Computed values

Mg<sub>3</sub>Pt<sub>2</sub> (P-3m1, #164) by r2SCAN meta-GGA → width of hyperbolic range 0.00 eV, mean interband ε2 from 800 to 2500 nm 27
strontium selenide (R3m, #160) by r²SCAN+rVV10 → mean electron effective mass 0.56 m_e
Fe<sub>3</sub>PdSb<sub>8</sub> (P2/m, #10) by r2SCAN meta-GGA → electrons per atom (filled shells, Fe 3d) 7.0, band centre from the Fermi level (filled shells, Fe 3d) -1.98 eV, electrons per atom (filled shells, Pd 4d) 9.2, band centre from the Fermi level (filled shells, Pd 4d) -3.97 eV, electrons per atom (filled shells, Sb 5s) 1.7, band centre from the Fermi level (filled shells, Sb 5s) -9.46 eV
SrHf(PO<sub>4</sub>)<sub>2</sub> (P-3, #147) by r²SCAN+SOC → valence spin splitting 0.00 meV, valence spin splitting coefficient α 0.00 eV Å, conduction spin splitting 0.00 meV, conduction spin splitting coefficient α 0.00 eV Å